Simulation summary

r2SCAN+U predicts that cadmium pyrovanadate in Fd-3m has a bulk modulus B of 196 GPa. r2SCAN gives Rb3MnRh2Sn4O14 in P-1 an elongation ratio of the Wulff shape of 1.05, an equilibrium crystal shape (ECS) flatness of 2.29, a percentage of total facet area from the dominant form in the equilibrium morphology of 51 %, a ⟨γ⟩_Wulff of 0.65 J/m², a formation energy of a 5-nanometer particle of -1.595 eV atom⁻¹ and a degree of sphericity of the equilibrium crystal habit of 0.79. r2SCAN+rVV10 predicts that YCdAsSe in C2/m has an atomic volume of 26.4 Å3/atom. G0W0 from r2SCAN (with r2SCAN's spin-orbit coupling added) gives MgBeTe2 in I-42d a calculated G0W0+SOC direct band gap of 3.31 eV and a calculated difference between the direct and fundamental band gaps (G0W0+SOC) of 0.00 eV.